Crystal, System, Method, Remark, Surface stress component parallel to the 5.08 Å lattice vector (positive = tensile) [N/m], Surface stress σs perpendicular to the 5.08 Å cell vector (negative if compressive) [N/m], abs. shear surface stress (along the 5.08 Å cell axis) [N/m]
a free-standing (112) film of 8 cation layers cut from tetragonal (P42/nmc) ZrO2, "indexed on a 3.6 × 3.6 × 5.2 Å cell, with 1 × (O replaced by 2 Cl) on each face per 37 Å² cell", r2SCAN+rVV10, not checked against measurements; it may have no barrier to the lower form; only metastable, -1.68, 2.05, 0.45